DFT results

ordered In0.6Al0.4P [I-4m2], +2% equibiaxial strain in (001) by PET-OMat-S (machine-learned potential) -> strain-induced change in total energy 5.564 meV per atom, average in-plane stress (σ_xx + σ_yy)/2 (tensile > 0) 1.813 GPa
Ruddlesden-Popper Sr3Fe2O6, -1.2% equibiaxial strain in (110) by rigid-ion Morse (force field) -> strain-induced change in total energy 3.177 meV per atom, average in-plane stress (σ_xx + σ_yy)/2 (tensile > 0) -3.104 GPa
chalcopyrite CuInSe2 [I-42d], -0.75% biaxial strain in the (001) plane by r2SCAN -> strain-induced change in total energy 0.568 meV per atom, average in-plane stress (σ_xx + σ_yy)/2 (tensile > 0) -0.499 GPa
BaSrHf2O6 [P4/mmm], +2% uniaxial strain along [110] by PET-OMAD-S+D3(BJ) (machine-learned potential) -> strain-induced change in total energy 4.093 meV per atom, uniaxial stress (tension positive) 4.733 GPa
ordered Ge0.5Si0.5O2 [Cmmm], -1% equibiaxial strain in (001) by PBE+D3(BJ) -> strain-induced change in total energy 2.778 meV per atom, average in-plane stress (σ_xx + σ_yy)/2 (tensile > 0) -4.685 GPa
ordered Sn0.5Ge0.5 [R-3m], [11-20] axis strained uniaxially by +0.75% by GFN1-xTB (tight binding) -> strain-induced change in total energy 0.279 meV per atom, uniaxial stress (tension positive) 0.437 GPa
alpha-La2S3, +0.5% equibiaxial strain in (001) by PBE -> strain-induced change in total energy 0.484 meV per atom, average in-plane stress (σ_xx + σ_yy)/2 (tensile > 0) 0.600 GPa
NbHf3O8 [P2/m], [010] axis strained uniaxially by +3% by PBE -> strain-induced change in total energy 11.02 meV per atom, uniaxial stress (tension positive) 9.349 GPa
Ag2HgI4 [I-4], +2.4% biaxial strain in the (001) plane, other dimensions held by PBEsol -> strain-induced change in total energy 3.833 meV per atom, average in-plane stress (σ_xx + σ_yy)/2 (tensile > 0) 0.668 GPa
ordered MoS1.5Se0.5 [P3m1], [11-20] axis strained uniaxially by +2.4% by GFN1-xTB (tight binding) (remark: doubtful: it relaxed to a cell whose proportions differ from the given one's by over 8%) -> strain-induced change in total energy 4.124 meV per atom, uniaxial stress (tension positive) 2.904 GPa
ordered W0.625Mo0.375 [P2], [001]–[010] shear strain: +1.12% by SevenNet-0 (machine-learned potential) -> strain-induced change in total energy 0.128 meV per atom, shear stress 0.222 GPa
trigonal GeSb2Te4, [11-20]–[1-100] shear strain: +5.4% by PET-OMAD-S (machine-learned potential) -> strain-induced change in total energy 4.397 meV per atom, shear stress 0.926 GPa
CoCu2Al [Immm], +1.5% biaxial strain in the (001) plane by EAM (force field) -> strain-induced change in total energy 3.610 meV per atom, average in-plane stress (σ_xx + σ_yy)/2 (tensile > 0) 2.910 GPa
CaMnSnO4 [Imma], ε = +3% along [100], all other strain components zero by rigid-ion Morse (force field) -> strain-induced change in total energy 8.126 meV per atom, uniaxial stress (tension positive) 6.118 GPa
InB2N3 [Cmc21], -0.75% equibiaxial strain in (100) by PET-OMAD-S (machine-learned potential) -> strain-induced change in total energy 2.090 meV per atom, average in-plane stress (σ_xx + σ_yy)/2 (tensile > 0) -5.439 GPa
ordered Sn0.5Ge0.25Si0.25 [P-4m2], (001) plane strained biaxially by -1.5%, remaining dimensions unchanged by PBE+D3 -> strain-induced change in total energy 4.825 meV per atom, average in-plane stress (σ_xx + σ_yy)/2 (tensile > 0) -1.838 GPa
PtSSe, 2D sheet, isotropic in-plane strain of +1% by PET-OMat-S (machine-learned potential) -> strain-induced change in total energy 2.136 meV per atom, average in-plane stress (tensile positive) 0.851 N/m
ordered LiTa0.5Nb0.5O3 [R-3], +2% equibiaxial strain in (0001) by PBE (remark: doubtful: it includes the strain energy of another functional's geometry) -> strain-induced change in total energy -1.800 meV per atom
CSi5 [I-4m2], [100]–[001] shear strain: +0.75% by MEAM (force field) -> strain-induced change in total energy 0.246 meV per atom, shear stress 0.581 GPa
CSi7 [Cm], +0.75% biaxial strain in the (001) plane by Tersoff (force field) -> strain-induced change in total energy 1.075 meV per atom, average in-plane stress (σ_xx + σ_yy)/2 (tensile > 0) 1.341 GPa
SnSSe, 2D sheet, uniaxial strain of -0.75% in the sheet plane, transverse to the shortest primitive vector by PBE -> strain-induced change in total energy 0.525 meV per atom, σ_2D (uniaxial, tensile positive) -0.461 N/m
PbSiGe2 [Pmm2], [100] axis strained uniaxially by +3% by PET-OMAD-S (machine-learned potential) -> strain-induced change in total energy 4.900 meV per atom, uniaxial stress (tension positive) 2.058 GPa
ordered MgS0.5Se0.5 [P-4m2], [001] axis strained uniaxially by +1.6% by SevenNet-l3i5 (machine-learned potential) -> strain-induced change in total energy 0.587 meV per atom, uniaxial stress (tension positive) 0.486 GPa
Ga7AlP8 [P-4m2], +1.2% biaxial strain in the (001) plane by GFN1-xTB (tight binding) -> strain-induced change in total energy 2.038 meV per atom, average in-plane stress (σ_xx + σ_yy)/2 (tensile > 0) 1.219 GPa
wurtzite SiGe [P63mc], -0.75% uniaxial strain along [1-100] by LDA -> strain-induced change in total energy 0.600 meV per atom, uniaxial stress (tension positive) -1.247 GPa
Na4H3F [P4/mmm], [110]–[001] shear strain: +2.25% by BLYP+D3(BJ) -> strain-induced change in total energy 0.510 meV per atom, shear stress 0.595 GPa
ordered Hf0.5Zr0.25Ti0.25O2 [I-42m], [100] axis strained uniaxially by -1.6% by PET-OMAD-S (machine-learned potential) -> strain-induced change in total energy 2.619 meV per atom, uniaxial stress (tension positive) -4.923 GPa
VAu4 [I4/m], (110) plane strained biaxially by +2.4%, remaining dimensions unchanged by SevenNet-l3i5 (machine-learned potential) -> strain-induced change in total energy 14.90 meV per atom, average in-plane stress (σ_xx + σ_yy)/2 (tensile > 0) 5.332 GPa
Mg5ZnO6 [C2/m], (001) plane strained biaxially by +2%, remaining dimensions unchanged by SevenNet-0 (machine-learned potential) -> strain-induced change in total energy 8.318 meV per atom, average in-plane stress (σ_xx + σ_yy)/2 (tensile > 0) 6.687 GPa
ordered TiTe0.25S0.75 [P-6m2], [1-100]–[11-20] shear strain: +3% by MACE-MPA-0 (machine-learned potential) -> strain-induced change in total energy 2.705 meV per atom, shear stress 1.786 GPa
MgZnCu [Imma], +1.2% uniaxial strain along [100] by PBE+D3(BJ) (remark: doubtful) -> strain-induced change in total energy 1.203 meV per atom
anti-CdI2-type Ta2C, -1.2% equibiaxial strain in (0001) by PBE (remark: doubtful: it includes the strain energy of another functional's geometry) -> strain-induced change in total energy 17.11 meV per atom